Task: estimate the PBEsol result for a neutral Ga vacancy in Sr2GaVO6 [Fm-3m] (40-atom cell).
Answer: mean outward shift of the defect site's first shell of neighbours 0.074 Å and largest shift of a host atom 0.094 Å

Task: estimate the PBEsol result for Cd substituting for Mg (site 2 of 2) in SrCaMg4 [P63mc] (4.17% Cd).
Answer: lattice constant a 6.303 Å, lattice constant c 10.03 Å, mean distance from the doped site to its 6 nearest neighbours 3.061 Å and change in volume per atom -0.874 %

Task: estimate the PBE result for a Ge_Si center in B27 titanium monosilicide (1/16 substitution).
Answer: lattice constant a 6.549 Å, lattice constant b 3.653 Å, lattice constant c 5.016 Å, mean distance from the doped site to its 9 nearest neighbours 2.617 Å and change in volume per atom 0.522 %

Task: estimate the r²SCAN result for a Ga_Ge center (site 1 of 3) in Ge4STe3 [Cm] (6.25% Ga substitution).
Answer: lattice constant a 11.89 Å, lattice constant b 8.123 Å, lattice constant c 4.417 Å, mean distance from the doped site to its nearest neighbour 2.482 Å and change in volume per atom -0.421 %